First-principles data

* MoSeS [P-6m2], N on S's site, in the growth that favours it most: r2SCAN+rVV10 with HSE06 band edges (remark: further charges may be stable) defect formation energy E^f for a mid-gap Fermi level 1.40 eV
* wurtzite ZnO [P63mc], Cu on Zn's site next to In on Zn's site: hybrid DFT (HSE06) (remark: shallow levels aren't counted) maximum stable defect charge q 1 e, most negative thermodynamically stable charge state 0 e